Q: What does CCSD(T)//PBE0-D3(BJ) give for gaseous WCl5 (10 Pa in 100 Pa N2) (remark: not checked against measurements; spin-orbit coupling is treated only roughly; a ground state's spin is unsure)?
A: The common logarithm of the equilibrium monomer content at 100 °C, as a fraction of formula units is 0.0, the common logarithm of the equilibrium monomer content at 200 °C, as a fraction of formula units is 0.0, the common logarithm of the equilibrium monomer content at 300 °C, as a fraction of formula units is 0.0 and the common logarithm of the equilibrium monomer content at 400 °C, as a fraction of formula units is 0.0.

Q: What does ωB97M-V//PBE0-D3(BJ) give for gaseous Cu(iPr-amd) (10 Pa in 100 Pa of N2, iPr-amd: N,N'-diisopropylacetamidinate) (remark: not checked against measurements)?
A: The common logarithm of the equilibrium monomer content at 100 °C, as a fraction of formula units is -19.5, the common logarithm of the equilibrium monomer content at 200 °C, as a fraction of formula units is -13.6, the common logarithm of the equilibrium monomer content at 300 °C, as a fraction of formula units is -9.8 and the common logarithm of the equilibrium monomer content at 400 °C, as a fraction of formula units is -7.2.

Task: estimate the r²SCAN-D4//PBE0-D3(BJ) result for gaseous TiI4 (10 Pa in 100 Pa N2) (remark: not checked against measurements).
Answer: common logarithm of the equilibrium monomer content at 100 °C, as a fraction of formula units 0.0, common logarithm of the equilibrium monomer content at 200 °C, as a fraction of formula units 0.0, common logarithm of the equilibrium monomer content at 300 °C, as a fraction of formula units 0.0 and common logarithm of the equilibrium monomer content at 400 °C, as a fraction of formula units 0.0

Q: What does ωB97M(2)//PBE0-D3(BJ) give for gaseous WO2Cl2 (10 Pa in 100 Pa N2) (remark: not checked against measurements)?
A: The common logarithm of the equilibrium monomer content at 100 °C, as a fraction of formula units is 0.0, the common logarithm of the equilibrium monomer content at 200 °C, as a fraction of formula units is 0.0, the common logarithm of the equilibrium monomer content at 300 °C, as a fraction of formula units is 0.0 and the common logarithm of the equilibrium monomer content at 400 °C, as a fraction of formula units is 0.0.

Task: estimate the ωB97M(2)//PBE0-D3(BJ) result for gaseous AlH(CH3)2 (10 Pa in 100 Pa N2) (remark: not checked against measurements).
Answer: common logarithm of the equilibrium monomer content at 100 °C, as a fraction of formula units -3.2, common logarithm of the equilibrium monomer content at 200 °C, as a fraction of formula units -1.1, common logarithm of the equilibrium monomer content at 300 °C, as a fraction of formula units 0.0 and common logarithm of the equilibrium monomer content at 400 °C, as a fraction of formula units 0.0

Q: What does ωB97M-V//PBE0-D3(BJ) give for gaseous MoO2Cl2 (10 Pa in 100 Pa N2) (remark: not checked against measurements)?
A: The common logarithm of the equilibrium monomer content at 100 °C, as a fraction of formula units is 0.0, the common logarithm of the equilibrium monomer content at 200 °C, as a fraction of formula units is 0.0, the common logarithm of the equilibrium monomer content at 300 °C, as a fraction of formula units is 0.0 and the common logarithm of the equilibrium monomer content at 400 °C, as a fraction of formula units is 0.0.

Task: estimate the PBE0-D3(BJ) result for gaseous Ta(CH3O)5 (10 Pa in 100 Pa N2) (remark: not checked against measurements).
Answer: common logarithm of the equilibrium monomer content at 100 °C, as a fraction of formula units -1.8, common logarithm of the equilibrium monomer content at 200 °C, as a fraction of formula units -0.1, common logarithm of the equilibrium monomer content at 300 °C, as a fraction of formula units 0.0 and common logarithm of the equilibrium monomer content at 400 °C, as a fraction of formula units 0.0

Task: estimate the PBE0-D3(BJ) result for gaseous RuCl2(CO)3 (10 Pa in 100 Pa N2) (remark: not checked against measurements).
Answer: common logarithm of the equilibrium monomer content at 100 °C, as a fraction of formula units -6.3, common logarithm of the equilibrium monomer content at 200 °C, as a fraction of formula units -3.4, common logarithm of the equilibrium monomer content at 300 °C, as a fraction of formula units -1.5 and common logarithm of the equilibrium monomer content at 400 °C, as a fraction of formula units -0.2

Task: estimate the r²SCAN-D4//PBE0-D3(BJ) result for gaseous NiCl2 (10 Pa in 100 Pa N2) (remark: not checked against measurements; a ground state's spin is unsure).
Answer: common logarithm of the equilibrium monomer content at 100 °C, as a fraction of formula units -3.4, common logarithm of the equilibrium monomer content at 200 °C, as a fraction of formula units -1.5, common logarithm of the equilibrium monomer content at 300 °C, as a fraction of formula units -0.3 and common logarithm of the equilibrium monomer content at 400 °C, as a fraction of formula units 0.0

Task: estimate the CCSD(T)//PBE0-D3(BJ) result for gaseous ScCl3 (10 Pa in 100 Pa of N2) (remark: not checked against measurements).
Answer: common logarithm of the equilibrium monomer content at 100 °C, as a fraction of formula units -8.8, common logarithm of the equilibrium monomer content at 200 °C, as a fraction of formula units -5.5, common logarithm of the equilibrium monomer content at 300 °C, as a fraction of formula units -3.4 and common logarithm of the equilibrium monomer content at 400 °C, as a fraction of formula units -2.0

Q: What does ωB97M(2)//PBE0-D3(BJ) give for gaseous MoOF4 (10 Pa in 100 Pa N2) (remark: not checked against measurements)?
A: The common logarithm of the equilibrium monomer content at 100 °C, as a fraction of formula units is 0.0, the common logarithm of the equilibrium monomer content at 200 °C, as a fraction of formula units is 0.0, the common logarithm of the equilibrium monomer content at 300 °C, as a fraction of formula units is 0.0 and the common logarithm of the equilibrium monomer content at 400 °C, as a fraction of formula units is 0.0.

Task: estimate the ωB97M-V//PBE0-D3(BJ) result for gaseous Cu(Me-amd) (10 Pa in 100 Pa of N2, Me-amd: N,N'-dimethylacetamidinate) (remark: not checked against measurements; unsure, as CCSD(T) disagrees).
Answer: common logarithm of the equilibrium monomer content at 100 °C, as a fraction of formula units -20.2, common logarithm of the equilibrium monomer content at 200 °C, as a fraction of formula units -14.3, common logarithm of the equilibrium monomer content at 300 °C, as a fraction of formula units -10.4 and common logarithm of the equilibrium monomer content at 400 °C, as a fraction of formula units -7.8

Task: estimate the PBE0-D3(BJ) result for gaseous NbBr5 (10 Pa in 100 Pa of N2) (remark: not checked against measurements).
Answer: common logarithm of the equilibrium monomer content at 100 °C, as a fraction of formula units 0.0, common logarithm of the equilibrium monomer content at 200 °C, as a fraction of formula units 0.0, common logarithm of the equilibrium monomer content at 300 °C, as a fraction of formula units 0.0 and common logarithm of the equilibrium monomer content at 400 °C, as a fraction of formula units 0.0

Task: estimate the PBE0-D3(BJ) result for gaseous RuF5 (10 Pa in 100 Pa N2) (remark: not checked against measurements; a ground state's spin is unsure).
Answer: common logarithm of the equilibrium monomer content at 100 °C, as a fraction of formula units -4.8, common logarithm of the equilibrium monomer content at 200 °C, as a fraction of formula units -2.1, common logarithm of the equilibrium monomer content at 300 °C, as a fraction of formula units -0.5 and common logarithm of the equilibrium monomer content at 400 °C, as a fraction of formula units 0.0